DFT (PBEsol) predicts that Cs$_{2}$CuCl in Cmcm has an arithmetic mean of the Voigt and Reuss shear moduli of 5.89 GPa, a Young's modulus (Voigt–Reuss–Hill average) of 14.90 GPa, a Poisson's ratio ν$_{H}$ in the Hill approximation of 0.265, a polycrystalline longitudinal elastic wave velocity v$_{l}$ of 2.208 km s⁻¹, a transverse wave speed c$_{T}$ in a polycrystalline solid of 1.249 km s⁻¹ and an elastic Debye temperature θ$_{D}$ of 120.8 K.

r2SCAN+D3(BJ)-ATM gives Al$_{4}$NP$_{2}$As in Pmm2 (-1% [001] uniaxial strain) (remark: doubtful) a mean high-frequency relative permittivity of 7.714 and a n$_{∞}$ (orientational average) of 2.777.

GFN1-xTB (tight binding) gives SnSi$_{3}$CGe$_{3}$ in Pmm2 a lowest zone-center optical phonon frequency (negative if imaginary) of 47.52 1/cm.

r2SCAN0+SOC gives weberite-type La3TaO7 in Cmcm a computed min. direct gap of 6.134 eV. Experimentally, La3TaO7 (Cmcm) has a band gap of 4.6 eV (orthorhombic weberite).

revPBE0+SOC gives ordered Al$_{0.8}$Ga$_{0.2}$N in Immm a computed energy band gap of 5.36 eV.

r2SCAN+rVV10+SOC gives Ag$_{4}$TiTe$_{3}$S in Cm a computed energy band gap of 1.02 eV.

MS-B86bl gives BaSrMg4In2Ga2 in Amm2 an atomic volume of 27.5 A^3/atom.

GAM gives BaLaPd$_{2}$ in P4/mmm a lowest zone-center optical phonon frequency (negative if imaginary) of 47.40 1/cm.